{"compound": "(110) L10 CoNi surface", "system": "d_slab = 8.6 Å", "method": "rMGGAC", "mean density of states in a window of roughly ±0.2 eV centred on E_F [states/eV per atom]": 0.834, "spin polarization near E_F [%]": -70.09, "maximum atom-resolved spin moment [μB]": 2.143}
{"compound": "tetragonal FeNi6Ge", "space_group": "#123", "system": "Pt substitutional on Fe (Pt_Fe), 1/4 substitution", "method": "PBEsol+DMFT", "largest long-lived d-shell local moment in the paramagnetic state [μB]": 2.648, "maximum instantaneous local moment of a d shell [μB]": 2.838}